ordered AgGa₀.₅Al₁.₅ (space group P6₃/mmc) by DFT (r2SCAN) -> states at the Fermi level 0.26 per eV per atom
InTi₄Te₈ (space group R3̄m) by r2SCAN+rVV10 -> states at the Fermi level 0.45 per eV per atom
La₁₂ScSn₃ (space group P4/mmm) by DFT (r2SCAN) -> states at the Fermi level 1.21 per eV per atom
YRuB₄ (space group Pbam) by DFT (r2SCAN) -> states at the Fermi level 0.13 per eV per atom
Cr₅Rh₆Cu (space group Immm) by DFT (r2SCAN) -> states at the Fermi level 0.85 per eV per atom
Ca₃Ga₅Al₆ (space group Pmmn) by DFT (r2SCAN) -> states at the Fermi level 0.26 per eV per atom
Ca2Zn17 (space group R-3m) by DFT (r2SCAN) -> states at the Fermi level 0.31 per eV per atom
CeMg₂Si₂ (space group P4/mmm) by DFT (r2SCAN) -> states at the Fermi level 0.51 per eV per atom
Ag₄ZnIn (space group P4/mmm) by DFT (r2SCAN) -> states at the Fermi level 0.25 per eV per atom
YPd₈In₂ (space group C2/m) by DFT (r2SCAN) -> states at the Fermi level 0.43 per eV per atom
Y2NiSn2 (space group C2/m) by DFT (r2SCAN) -> states at the Fermi level 0.62 per eV per atom
ScZr₂Zn₉ (space group R3̄m) by DFT (r2SCAN) -> states at the Fermi level 0.44 per eV per atom